## IrSi (iridium monosilicide) (Pnma), vacancy-mediated Nb diffusion, on Ir's site, paired with a vacancy of Ir, axes b < a < c
r2SCAN meta-GGA results
remark: not checked against measurements
E$_{b}$(solute–vacancy), with E$_{b}$ > 0 for attraction: 0.18 eV

## RuSi (ruthenium monosilicide) (Pm$\bar{3}$m), vacancy-mediated K diffusion, on Si's site, paired with a vacancy of Si
PBEsol on r²SCAN geometries results
remark: not checked against measurements; may not be converged with the cell's size
E$_{b}$(solute–vacancy), with E$_{b}$ > 0 for attraction: -0.45 eV

## OsAl (Pm$\bar{3}$m), vacancy-mediated Re diffusion, starting from Re on Os's site and a vacancy of Os, whose lowest pair has Re moved to Al's site
r2SCAN meta-GGA results
remark: not checked against measurements; the host rearranges differently round the pair and the lone vacancy
E$_{b}$(solute–vacancy), with E$_{b}$ > 0 for attraction: 0.22 eV

## NbSi$_{2}$ (niobium disilicide) (P6$_{2}$22), vacancy-mediated K diffusion, on Si's site, paired with a vacancy of Si
r2SCAN meta-GGA results
remark: not checked against measurements
E$_{b}$(solute–vacancy), with E$_{b}$ > 0 for attraction: 2.18 eV

## Ni$_{2}$Al$_{3}$ (P$\bar{3}$m1), vacancy-mediated Rh diffusion, on Ni's site, paired with a vacancy of Ni
PBEsol on r²SCAN geometries results
remark: not checked against measurements
E$_{b}$(solute–vacancy), with E$_{b}$ > 0 for attraction: 0.05 eV

## RuTi (Pm$\bar{3}$m), vacancy-mediated Os diffusion, on Ru's site, paired with a vacancy of Ru
PBEsol on r²SCAN geometries results
remark: not checked against measurements
E$_{b}$(solute–vacancy), with E$_{b}$ > 0 for attraction: 0.04 eV

## TiTaN2 (I41/amd), Cd migration by the vacancy mechanism, an ordered alloy, on N's site, paired with a vacancy of N
optB86b-vdW on r²SCAN geometries results
remark: not checked against measurements
E$_{b}$(solute–vacancy), with E$_{b}$ > 0 for attraction: 0.80 eV